First-principles data

Calculations on the (001) surface plane of Al₂V₂O₇ (aluminum vanadium oxide) (C2/c, monoclinic) (4.8 Å thick film) with LDA+U yield an E_vac − E_VBM of 5.84 eV.
With r²SCAN+D3(BJ), we obtain for a free-standing 2D crystal of ZrS₂I₂ (C2/m, monoclinic) (4 layers thick) an EA of 4.63 eV.